DFT results

## an isolated pair of neutral H and Na atoms, lowest electronic state found, head-on collision, by centre-of-mass energy
scalar-relativistic MP2 results
remark: not checked against measurements
distance of closest approach r$_0$ at E = 1000 eV: 0.0944 Å

## isolated neutral Ne–Zn diatomic system, lowest state found, impact parameter b = 0, vs. E$_{cm}$
scalar-relativistic ωB97M-V results
remark: not checked against measurements
distance of closest approach r$_0$ at E = 1 eV: 1.987 Å
distance of closest approach r$_0$ at E = 3 eV: 1.646 Å
distance of closest approach r$_0$ at E = 10 eV: 1.336 Å
distance of closest approach r$_0$ at E = 30 eV: 1.097 Å
distance of closest approach r$_0$ at E = 100 eV: 0.853 Å
distance of closest approach r$_0$ at E = 300 eV: 0.623 Å